Calculations on ZrS (P4/nmm) with DFT (r2SCAN) yield a density of states within about 0.2 eV of the Fermi level of 0.553 states/eV per atom, a mean Fermi velocity of 5.875 10⁵ m/s, a Drude plasma energy (mean over directions) of 6.377 eV, a Drude plasma energy (in the basal plane) of 7.446 eV, a Drude plasma energy (along c) of 3.333 eV and a resistivity times mean free path, ρλ (mean over directions) of 8.807 10⁻¹⁶ Ω m².
With revTPSS, we obtain for Ba (Im-3m) (at 6 GPa) a density of states within about 0.2 eV of the Fermi level of 1.183 states/eV per atom.
With DFT (PBE), we obtain for TiNb2Ru3 (P4/mmm) a density of states within about 0.2 eV of the Fermi level of 0.972 states/eV per atom.
Calculations on BP (P-6m2) with WC yield a density of states within about 0.2 eV of the Fermi level of 0.302 states/eV per atom and a mean Fermi velocity of 14.30 10⁵ m/s.
With DFT (PBEsol), we obtain for RhNiAl2 (P4/mmm) a density of states within about 0.2 eV of the Fermi level of 0.419 states/eV per atom, a mean Fermi velocity of 4.629 10⁵ m/s, a shear modulus (Hill average) of 85.96 GPa, a Young's modulus (Hill average) of 224.2 GPa, an elastic constant C11 of 266.7 GPa and an elastic constant C12 of 146.6 GPa.
Calculations on MoP2 (P6/mmm) with DFT (r2SCAN) yield a density of states within about 0.2 eV of the Fermi level of 0.553 states/eV per atom and a mean Fermi velocity of 5.945 10⁵ m/s.
With DFT (PBE), we obtain for α-Zr a density of states within about 0.2 eV of the Fermi level of 1.014 states/eV per atom, a mean Fermi velocity of 2.912 10⁵ m/s, a Drude plasma energy (mean over directions) of 3.949 eV, a Drude plasma energy (in the basal plane) of 3.797 eV, a Drude plasma energy (along c) of 4.236 eV and a resistivity times mean free path, ρλ (mean over directions) of 13.62 10⁻¹⁶ Ω m².
With PW91, we obtain for ZrWAl6 (P4/mmm) a density of states within about 0.2 eV of the Fermi level of 0.365 states/eV per atom.
With DFT (r2SCAN), we obtain for TaWMo2 (Cmm2) a density of states within about 0.2 eV of the Fermi level of 0.412 states/eV per atom, a mean Fermi velocity of 7.237 10⁵ m/s, a shear modulus (Hill average) of 117.5 GPa, a Young's modulus (Hill average) of 307.1 GPa, a Drude plasma energy (mean over directions) of 6.796 eV and a resistivity times mean free path, ρλ (mean over directions) of 9.454 10⁻¹⁶ Ω m².
Calculations on HfMoSi (P3m1) with DFT (LDA) yield a density of states within about 0.2 eV of the Fermi level of 0.505 states/eV per atom and a mean Fermi velocity of 4.614 10⁵ m/s.
Calculations on rock-salt TaC (Fm-3m) (at a pressure of 2.5 GPa) with TPSS yield a density of states within about 0.2 eV of the Fermi level of 0.312 states/eV per atom and a mean Fermi velocity of 9.649 10⁵ m/s.
Calculations on AlI (P63/mmc) with WC yield a density of states within about 0.2 eV of the Fermi level of 0.162 states/eV per atom and a mean Fermi velocity of 5.570 10⁵ m/s.
With AM05, we obtain for AlNbCP (P3m1) a density of states within about 0.2 eV of the Fermi level of 0.348 states/eV per atom and a mean Fermi velocity of 5.378 10⁵ m/s.
With LDA (VWN), we obtain for hexagonal MoP a density of states within about 0.2 eV of the Fermi level of 0.386 states/eV per atom, a mean Fermi velocity of 6.272 10⁵ m/s, a Drude plasma energy (mean over directions) of 5.575 eV, a Drude plasma energy (in the basal plane) of 5.275 eV, a Drude plasma energy (along c) of 6.130 eV and a resistivity times mean free path, ρλ (mean over directions) of 10.89 10⁻¹⁶ Ω m².
With DFT (PBEsol), we obtain for TaTiGe2Si2 (F222) a density of states within about 0.2 eV of the Fermi level of 0.281 states/eV per atom, a Drude plasma energy (mean over directions) of 4.237 eV and a resistivity times mean free path, ρλ (mean over directions) of 20.07 10⁻¹⁶ Ω m².
With DFT (r2SCAN), we obtain for AlB2-type ZrB2 (+0.8% strain applied along the [11-20] axis) a density of states within about 0.2 eV of the Fermi level of 0.097 states/eV per atom, a Drude plasma energy (mean over directions) of 4.457 eV, a resistivity times mean free path, ρλ (mean over directions) of 23.55 10⁻¹⁶ Ω m², an energy relative to the unstrained cell of 1.120 meV/atom and a uniaxial stress, positive in tension of 4.290 GPa.